Computed values

crystal; space group; case; theory; remark; result
YCuPbS3; Pnma; Sb substituting for Pb, 1 in 8; HSE06; doubtful: the cells may differ in a second way, such as a distortion that only some of them made, so their differences needn't come from the stated change; "computed widest gap near the Fermi level 1.212 eV; computed gap between filled and empty levels 1.212 eV"
V2WSi2; -; slab model of the (100) surface, about 10 Å thick, orientation given in the ordered crystal's axes, with niobium in place of the outermost vanadium; GGA-PBEsol; -; "mean distance to the nearest neighbour 2.459 Å; height between the outermost atoms 8.453 Å; distance from a replaced site to the nearest atom of the rest of the film 2.509 Å"
VPd; Pnma; -; SevenNet-l3i5 (machine-learned potential); -; volume 14.4 Å³/atom
Ag4Cu(100) surface; P4/nmm; slab thickness = 8.6 Å; HSE06; -; density of states within about 0.2 eV of the Fermi level 0.257 states/eV per atom
Ti5Ni5Ge6; Pm; neutral Ti antisite on the Ni site (Ti(Ni)) (site 4 of 4), 32-atom host supercell; r²SCAN; -; density of states within about 0.4 eV of the Fermi level 0.685 states/eV per atom
Ti2VMoC4; R3m; Nb substituting for Ti (site 1 of 2), 1 in 8; r²SCAN; doubtful: the cells may differ in a second way, such as a distortion that only some of them made, so their differences needn't come from the stated change; substitution energy 0.45 eV
HgSnBi2(110) surface; Fm-3m; slab thickness = 8.1 Å; r²SCAN; -; work function 4.02 eV
La3GeS2; Immm; -; MACE-MPA-0 (machine-learned potential); -; formation energy -1.77 eV/atom
Sc6SbAs3S2; P-1; neutral vacant As site (Va(As)) (site 1 of 2), 36-atom supercell, elemental reference states; HSE06; doubtful: it includes the strain energy of another functional's geometry; formation energy 3.79 eV
Ta2NbMo2S10; P1; I replacing S (I(S)) (site 5 of 10), on 1 of 20 sublattice sites; r2SCAN+rVV10+SOC; -; density of states within about 0.4 eV of the Fermi level 0.354 states/eV per atom
GeHfO3; R3m; vanadium replacing Hf, on 1 of 9 sublattice sites; GGA-PBEsol; -; "net spin moment of the cell 1 μB; largest spin moment on one atom 0.783 μB"
Mn6Rh5Pd; Cmmm; -; HSE06; -; computed band gap 0.00 eV
Pd6Ge2S; P-62m; -; r²SCAN; -; density of states within about 0.2 eV of the Fermi level 0.351 states/eV per atom
SrHfV2O8; P-1; neutral vacant O site (Va(O)) (site 2 of 3), 36-atom supercell, elemental reference states; r²SCAN; -; formation energy 4.92 eV
ordered BaPt3Sn0.5Ge0.5; C2/m; neutral H interstitial (H(i)), 30-atom supercell, elemental reference states; PET-OMat-S (machine-learned potential); -; formation energy 0.02 eV
sodium (Na); Im-3m; -; r²SCAN; doubtful; density of states within about 0.4 eV of the Fermi level 0.516 states/eV per atom
Ag2SnS2Se(100) surface; Cmc21; slab thickness = 12.2 Å; r2SCAN+D3(BJ); -; ionization potential 5.60 eV
Nb6FeSn; Pm-3; Co replacing Fe (Co(Fe)), on 1 of 4 sublattice sites; r²SCAN; -; "density of states within about 0.4 eV of the Fermi level 0.933 states/eV per atom; spin polarisation near the Fermi level 19.40 %; largest spin moment on one atom 2.697 μB"
Na2LiCoH6; -; slab model of the (110) surface, ≈7 Å thick, H → Cl substitution at the outermost H sites; GGA-PBEsol; doubtful: the cell's symmetry or starting geometry may have kept it from a lower structure; work function 3.99 eV
NbCrTe5(100) surface; P21/m; slab thickness = 8.8 Å; HISS; -; magnetic moment 0.30 μB/atom
Pb4GeTe5; I4; (110) surface, 14.2 Å film; GGA-PBEsol; -; computed smallest direct gap 1.010 eV
MgPt2Ni; I4/mmm; (100) surface, 3.9 Å film; GGA-PBEsol; doubtful; density of states within about 0.2 eV of the Fermi level 0.876 states/eV per atom
LaHfGe3(11-20) surface; P63/mmc; slab thickness = 9.6 Å; r²SCAN; -; work function 4.08 eV
CsPb2Cl5(100) surface; Immm; slab thickness = 8.7 Å; HLE16; -; ionization potential 8.03 eV
Sr5N2Se2(100) surface; C2/m; slab thickness = 11.5 Å; HSEsol; -; electron affinity 2.23 eV
ScMo2Al4(101) surface; I4/mmm; slab thickness = 12.3 Å; LDA; -; work function 4.73 eV
Ti2RuRh; Fm-3m; neutral H interstitial, 32-atom cell, from the pure elements; r2SCAN+rVV10; -; formation energy 0.23 eV
LaAgO(100) surface; P4/nmm; slab thickness = 10.0 Å; MS0; -; work function 2.27 eV
RbGaSbH(11-20) surface; P3m1; slab thickness = 8.7 Å; GGA-PBEsol; -; electron affinity 2.78 eV
Y3RhGa3Sn2; -; slab model of the (10-10) surface, approximately 12 Å thick, indexed in the unit cell of the ordered structure; SG4; -; density of states within about 0.2 eV of the Fermi level 0.507 states/eV per atom
BaCaZn2Ga2; P-3m1; neutral Zn vacancy, 24-atom cell, from the pure elements; PET-OMAD-S (machine-learned potential); -; formation energy 1.04 eV
ZrTiFe2; P4/mmm; -; r²SCAN; -; "lattice constant a 3.047 Å; lattice constant c 6.120 Å"